r2SCAN predicts that the (211) ScRh₂In surface (space group P4/mmm) has a surface energy of 1.85 J/m2. r2SCAN+rVV10 gives LiPtSbS3 (space group P212121) a density of 5.69 g/cm³, an energy above competing phases of 4 meV/atom and a cohesive energy of 3.99 eV/atom. r2SCAN gives Pd₃SnO₈ (space group P2/m) (temperature: 300) a lattice thermal conductivity along c at 300 K by the Boltzmann equation in r2SCAN of 31.93 W/(m K). r2SCAN+rVV10 predicts that KCu2VTe4 (space group Ama2) has a density of 5.23 g/cm³, an energy above competing phases of 28 meV/atom and a cohesive energy of 3.50 eV/atom.